DFT results

tetragonal BaRuRhP2 (space group I-4m2, no. 119)
functional: SevenNet-l3i5 (machine-learned potential)
compression modulus: 83 GPa